compound & case & functional & remark & energy relative to the mean of the two neighbouring charge states (positive if this form is never stable) [eV] \\
\hline
amorphous InGaZnO$_{4}$ with a low mass density of 4.75 g cm⁻³ & O vacancy with one H 4.1 Å away (charge 0; as H on metal; the missing O was bonded to 1 In and 2 Ga; the metals nearest to the vacant site are In at 1.7 Å, Ga at 2.3 Å, Zn at 2.3 Å, Zn at 3.8 Å and Ga at 3.8 Å) & HSE06 & not checked against measurements; a learned potential made the glass & 2.01 \\